First-principles data

amorphous InGaZnO4 of low density (5.53 g/cm³), Ga atom (bonded to 4 O; 3.28 Å from the defect) at interstitial H (charge -1; as H on metal; nearest metals Zn at 1.6 Å, Zn at 1.7 Å, In at 2.3 Å, Ga at 3.3 Å and Zn at 3.5 Å); r2SCAN (remark: not checked against measurements; a learned potential made the glass; usually not the lowest form at this charge; without the cell's charged background, about 0.2 eV higher per unit of positive charge; with the core hole its sign may differ); initial-state ΔBE(Ga 1s) vs. the Ga mean in the defect-free film: 0.25 eV; initial-state contribution to the Ga 1s binding energy shift, referenced to the same atom with no defect present: -0.10 eV